GeSSe in Cc, No. 9 | DFT-LDA (remark: doubtful: it includes the strain energy of another functional's geometry) | energy relative to the I212121 ordering: 1.358 meV atom⁻¹
aluminium in Ia-3, No. 206, at 2.5 GPa | DFT (PBE) | lattice constant a: 7.115 angstrom | crystallographic density D<sub>x</sub>: 1.990 g cm⁻³ | ⟨d<sub>NN</sub>⟩: 2.515 angstrom | mean bond length between the Al site and its 4 nearest neighbours: 2.656 angstrom; vs experiment: Al (Fm-3m) at ambient pressure: density = 2.71 g/cm³ (rolled)
Zr<sub>4</sub>Hf<sub>3</sub>N<sub>7</sub> in C2/m, No. 12, (001) plane strained biaxially by +3%, remaining dimensions unchanged | r2SCAN meta-GGA | calculated energy band gap: 0.00 eV
MgLi2 in Fd-3m, +2% biaxial strain in the (001) plane, other dimensions held | DFT (PBE) | D(E) averaged from about 0.2 eV below to about 0.2 eV above E<sub>F</sub>: 0.535 states/eV per atom
ScHF2 in P4/mmm | SevenNet-0 (machine-learned potential) | formation enthalpy: -2.68 eV atom⁻¹
AlB<sub>3</sub>N<sub>4</sub> in P-4m2, No. 115, ε<sub>biax</sub> = -3% in the (110) plane | DFT-LDA | m<sub>e</sub>*: 0.46 m0
zirconium oxide sulfide in I-4m2, No. 119 | SevenNet-0 (machine-learned potential) | formation enthalpy: -1.93 eV atom⁻¹
ScFe<sub>3</sub>Mn<sub>3</sub>Sn<sub>6</sub> in P6mm, No. 183, ε<sub>biax</sub> = +0.75% in the (0001) plane | DFT (PBE) (remark: doubtful: the average over energy may be far from the value at the Fermi level itself, and can even change the other way) | D(E) averaged from about 0.4 eV below to about 0.4 eV above E<sub>F</sub>: 0.700 states/eV per atom
cubic perovskite CsHgF3 in Pm-3m, -1% biaxial strain in the (001) plane | PET-MAD-S 1.6 (machine-learned potential) | E<sub>strain</sub>: 1.145 meV atom⁻¹ | direction-averaged in-plane stress σ<sub>ip</sub> (positive for tension): -0.990 GPa
AsNbO<sub>4</sub> in Pna2<sub>1</sub>, No. 33, under uniaxial strain of +1.6% in the [001] direction | HSE06@PBE | calculated minimum direct band gap: 4.532 eV
NiSbO<sub>3</sub> in P4mm, No. 99 | DFT-LDA (remark: doubtful: it includes the strain energy of another functional's geometry) | formation enthalpy: -1.22 eV atom⁻¹
WMoSeSTe<sub>2</sub> in P3m1, No. 156, under uniaxial strain of -0.8% in the [11-20] direction | rev-vdW-DF2 | calculated energy band gap: 0.52 eV